Computed values

formula & case & method & remark & shortest Fe-Ti distance from the solute [Å] & shortest Fe-Ru distance from the solute [Å] & Bader charge of the Fe solute [e] & Hirshfeld magnetic moment of the Fe solute [μB] & Voronoi volume of the Fe solute [Å³] \\
\hline
Fe at the coincidence interface of Ru(0001) with Ti-terminated TiN(111) & most stable site, one solute atom per 1.01 nm², matched at 16:13 surface cells, rotated by 13.9°, TiN strained by 0.3% and 0.3% & r2SCAN & an idealized interface, with no sites tried inside the TiN & 2.44 & 2.52 & 0.18 & 2.61 & 13.8 \\